Calculated properties

Task: estimate the PBE+D3(BJ) result for tetragonal BiCuOTe (100) (P4/nmm) (d_slab = 8.0 Å).
Answer: electron affinity 3.64 eV

Q: What does HSE06 give for c-S2Ti (001) (d_slab = 9.8 Å)?
A: The electron affinity is 5.50 eV.

Q: What does PBEsol give for a neutral vacant selenium site (Va_Se) in a sheet of GeSe (supercell size: 36 atoms)?
A: The electron affinity is 3.87 eV.

Task: estimate the HSE06@PBE result for trigonal C2Cs2Pd (11-20) (P-3m1) (d_slab = 11.5 Å).
Answer: electron affinity 1.06 eV

Q: What does LDA give for a 2D sheet of trigonal CuI (P3m1) (4 layers thick) (remark: doubtful)?
A: The electron affinity is 3.45 eV.
As measured, CuI (F-43m) has an electron affinity of 3 eV.

Task: estimate the WC result for rhombohedral C (10-11) (R-3) (hydrogen-terminated film, 13.4 Å thick).
Answer: electron affinity 0.96 eV

Q: What does revTPSS give for a 2D sheet of BiSbSeTe2 (remark: doubtful)?
A: The electron affinity is 4.81 eV.

Task: estimate the PBE result for the (11-20) surface of TiSiC2 (R3m) (7.9 Å film).
Answer: electron affinity 3.27 eV

Task: estimate the PBE result for the (001) surface of ZrTiO4 (P2/c) (10.2 Å film).
Answer: electron affinity 3.60 eV

Q: What does LDA give for a 2D sheet of monoclinic BiSb3Se3Te3 (Cm) (2 layers thick) (remark: doubtful)?
A: The electron affinity is 4.93 eV.

Q: What does HSEsol give for gamma-CsI3Pb (010) (Pnma) (d_slab = 9.8 Å)?
A: The electron affinity is 2.91 eV.

Q: What does HSE06 give for the (110) surface of tetragonal LaVO4 (I41/amd) (5.3 Å film)?
A: The electron affinity is 3.27 eV.